{"formula": "Ni₃Zn₃Ga₂", "sg": "Pmmm", "xc": "SOGGA11", "calculated band gap [eV]": 0.0}
{"formula": "BaAg2SiO3Se", "sg": "Cmm2", "xc": "DFT (r2SCAN)", "volume [Å³/atom]": 18}
{"formula": "hexagonal mercury(II) oxide", "case": "ε_[112̄0] = +2%, uniaxial", "xc": "HSE06+D3", "remark": "doubtful: two programs disagree under rev-vdW-DF2", "calculated smallest direct gap [eV]": 2.840}
{"formula": "Sc₂ZnAl", "sg": "P4/mmm", "xc": "DFT-PBEsol", "volume [Å³/atom]": 18}
{"formula": "Co₃RuNi₄Si₄", "sg": "P1̄", "case": "+2% equibiaxial strain in (100)", "xc": "DFT-PBEsol", "density of states within about 0.4 eV of the Fermi level [states/eV per atom]": 0.806, "energy relative to the unstrained cell [meV/atom]": 9.529, "mean in-plane stress, positive in tension [GPa]": 6.979}
{"formula": "KNiO6I", "sg": "P312", "case": "+1.2% uniaxial strain along [0001]", "xc": "DFT (LDA)", "volume [Å³/atom]": 14}
{"formula": "Ti₄Ni", "sg": "I4/m", "xc": "EAM (force field)", "remark": "without LO-TO splitting", "highest zone-center phonon [cm-1]": 289}
{"formula": "Zr₂Ta₃Cr", "sg": "R3̄m", "case": "ε_[11̄00] = +1.2%, uniaxial", "xc": "DFT-PBEsol", "density of states within about 0.2 eV of the Fermi level [states/eV per atom]": 1.513, "energy relative to the unstrained cell [meV/atom]": 1.041, "uniaxial stress, positive in tension [GPa]": 1.708}
{"formula": "NiAgCuAl", "sg": "Pmmm", "case": "+2% equibiaxial strain in (001)", "xc": "EAM (force field)", "remark": "doubtful: it relaxed to a cell whose proportions differ from the given one's by over 8%", "energy relative to the unstrained cell [meV/atom]": 3.525, "mean in-plane stress, positive in tension [GPa]": 1.843}
{"formula": "Cs₂Na₂HgSb₂", "sg": "R3̄m", "xc": "DFT-PBEsol", "lowest optical phonon at the zone centre (negative if imaginary) [cm⁻¹]": 19.01}
{"formula": "Lu₃O₈", "sg": "P6̄2m", "case": "at the lattice parameters of U₃O₈", "xc": "DFT-PBEsol", "lowest optical phonon at the zone centre (negative if imaginary) [cm⁻¹]": -170.5}
{"formula": "Hf4CdC2As", "sg": "P-6m2", "xc": "DFT (r2SCAN)", "lattice constant a [Å]": 3.351, "lattice constant c [Å]": 13.71, "density [g/cm³]": 11.53, "mean distance to the nearest neighbour [Å]": 2.451}